DFT results

An I atom (bonded to B; one of 3 alike) of intact adsorbed BI3 on α-cristobalite SiO2(101) with 4.9 single silanols per nm² (coverage 0.61 per nm²) was studied in HSE06 ΔSCF on r2SCAN+rVV10 geometries (remark: its lab check passed, but had no case like this), where its I 3d5/2 binding energy (referenced to the vacuum level of the adsorbate-free surface, calibrated to one measured line) equals 625.59 eV.

Within DD-r2SCAN, N at the C position next to a C monovacancy (N(C)–V(C)) in 4H-carborundum (P63mc, #186) (on the hexagonal site of C and the quasi-cubic site of C, net spin 1 μB at charge +2 and 0 μB at charge +1) (remark: the pair isn't bound at some charges) is found to have a mass-weighted atomic displacement between the relaxed +2 and +1 charge states of 3.12 amu^½ Å and a largest shift in atomic position between the relaxed +2 and +1 charge states of 0.29 Å.